First-principles data

Task: estimate the DFT (r2SCAN) result for TaW [Cmmm].
Answer: D_calc 18.05 g/cm3, decomposition energy ΔEd (compound minus competing phases) 46 meV per atom, E_coh 8.02 eV atom⁻¹ and DOS at EF 0.76 per eV per atom

Task: estimate the DFT (r2SCAN) result for a (10-1)-oriented Mg₃Hf₅O₁₃ surface [P1].
Answer: surface energy σ 1.49 J/m^2

Task: estimate the DFT (r2SCAN) result for a neutral Sn vacancy in NaSn2I3Br2 [Cmcm].
Answer: change in total cell magnetization due to one vacancy 0.00 Bohr magnetons

Q: What does DFT (r2SCAN) give for LiTiB₃ [R-3m]?
A: The compression modulus is 79 GPa.